First-principles data

[r²SCAN] orthorhombic MnPd2PtO6 [Cmmm]: average distance from Pd to its 4 nearest neighbors = 2.027 Å
[r²SCAN] orthorhombic Cs2PdPt2Se4 [Fmmm]: average distance from Pd to its 4 nearest neighbors = 2.482 Å